Calculated properties

1. cubic CuIn (Pm-3m): PBEsol (remark: doubtful) average Fermi velocity 11.24 10⁵ m/s
2. Cd (Fm-3m): PBEsol (remark: doubtful) average Fermi velocity 14.51 10⁵ m/s
3. LaNdBi2 (R-3m), -1.5% biaxial strain in the (0001) plane: PBE average Fermi velocity 1.419 10⁵ m/s, maximum spin magnetic moment on a single atom 3.047 μ_B, ΔE vs. the undeformed cell -14.63 meV atom⁻¹, average in-plane normal stress (+ tensile, − compressive) -1.007 GPa
4. Ag3As (Pmm2): PBEsol (remark: doubtful) average Fermi velocity 8.164 10⁵ m/s
5. BaPtGe (P-6m2): TPSS (remark: doubtful) average Fermi velocity 3.557 10⁵ m/s
6. cubic LiGa3 (Pm-3m), in the LuGa3 lattice: r²SCAN (remark: doubtful) average Fermi velocity 12.18 10⁵ m/s
7. MnTe (P63/mmc), at 4 GPa: revPBE average Fermi velocity 2.946 10⁵ m/s, maximum spin magnetic moment on a single atom 3.308 μ_B [measured: MnTe (NiAs type, P63/mmc) at ambient pressure: ordered moment 5 μB (for Mn)]
8. trigonal MnNiBi2 (P-3m1): PBE (remark: doubtful) average Fermi velocity 4.779 10⁵ m/s
9. GaBNSb (Pmm2), at 3 GPa: rev-vdW-DF2 (remark: doubtful) average Fermi velocity 7.746 10⁵ m/s
10. cubic LaIn3 (Pm-3m): r2SCAN+SOC (remark: doubtful) average Fermi velocity 6.043 10⁵ m/s
11. L12 Pd3Fe: r²SCAN average Fermi velocity 3.897 10⁵ m/s, near-EF spin polarization -48.33 %, maximum spin magnetic moment on a single atom 3.504 μ_B [measured: ordered moment 2.86 μB (Cu3Au type, for Fe)]
12. cubic ZrSe2 (Fm-3m): PBEsol average Fermi velocity 3.412 10⁵ m/s, structural energy difference relative to the P42/nmc form 55.57 meV atom⁻¹
13. Ni3Au (Pm-3m): r²SCAN (remark: doubtful) average Fermi velocity 2.216 10⁵ m/s
14. cubic Sb (Pm-3m): PBE average Fermi velocity 15.84 10⁵ m/s
15. trigonal MnFeTe2 (P-3m1): RPBE average Fermi velocity 1.853 10⁵ m/s, maximum spin magnetic moment on a single atom 4.228 μ_B
16. orthorhombic TaNbAsP (Imm2), (001) plane strained biaxially by -0.75%: PBEsol average Fermi velocity 3.319 10⁵ m/s